Calculated properties

Q: What does GGA-PBEsol give for Ba3Rh6ZnCd2 [C2/m] (remark: doubtful: it relaxed to a cell whose proportions differ from the given one's by over 8%)?
A: The energy of formation is -0.2 eV/atom.

Task: estimate the r²SCAN+D3(BJ)-ATM result for YInO3 (yttrium indate) [Cm] (remark: doubtful: it includes the strain energy of another functional's geometry).
Answer: energy of formation -2.8 eV/atom

Task: estimate the GGA-PBEsol result for TiPt2 [I4/mmm].
Answer: energy of formation -0.8 eV/atom

Task: estimate the r²SCAN result for CaAs2 [P21/m].
Answer: energy of formation -0.9 eV/atom

Q: What does HSE give for Cd5S4Se [Cm]?
A: The energy of formation is -0.8 eV/atom.

Q: What does GGA-PBEsol give for Mg2HfZr7Zn2 [I4mm]?
A: The energy of formation is -0.1 eV/atom.

Task: estimate the MS-B86bl result for chalcopyrite MgSiAs2 [I-42d].
Answer: energy of formation -0.3 eV/atom

Task: estimate the TPSS result for PtSeBr2 [P21/m] (remark: doubtful: it includes the strain energy of another functional's geometry).
Answer: energy of formation -0.2 eV/atom

Q: What does SevenNet-0 (machine-learned potential) give for BaN3Cl [P21/m]?
A: The energy of formation is -1.0 eV/atom.

Task: estimate the HSE result for TiOs2Pb [Fm-3m].
Answer: energy of formation 0.0 eV/atom

Task: estimate the LDA result for MgZrRuRh [F-43m].
Answer: energy of formation -0.5 eV/atom

Q: What does PET-OMat-S (machine-learned potential) give for Li2YGaTe4 [I-4]?
A: The energy of formation is -0.9 eV/atom.

Q: What does WC give for Mg3CdO4 [P3m1]?
A: The energy of formation is -2.3 eV/atom.

Task: estimate the r²SCAN result for InGa2Al2Sb5 [I-4m2].
Answer: energy of formation -0.2 eV/atom

Q: What does LDA give for LaPtGa2Al [Imm2]?
A: The energy of formation is -0.9 eV/atom.

Q: What does HSE give for In3AlAs2P2 [Cmm2]?
A: The energy of formation is -0.4 eV/atom.

Q: What does r²SCAN give for Y2Au3Zn [R-3m]?
A: The energy of formation is -0.6 eV/atom.

Task: estimate the r²SCAN result for BaPtAlSn2 [Imm2].
Answer: energy of formation -0.7 eV/atom

Q: What does SevenNet-l3i5 (machine-learned potential) give for CsRbK2OI2 [I4mm]?
A: The energy of formation is -1.4 eV/atom.

Task: estimate the PET-OMat-S (machine-learned potential) result for HfCo2Au [P4/mmm].
Answer: energy of formation -0.3 eV/atom

Q: What does GGA-PBEsol give for Mg2AuCu3 [R-3m]?
A: The energy of formation is -0.2 eV/atom.

Task: estimate the r²SCAN result for RbInF2Cl2 [P4/mmm].
Answer: energy of formation -2.3 eV/atom

Q: What does HSE give for BaIrNiAu [R3m]?
A: The energy of formation is -0.1 eV/atom.

Task: estimate the r²SCAN result for K2PbSeTe [P21/m].
Answer: energy of formation -1.0 eV/atom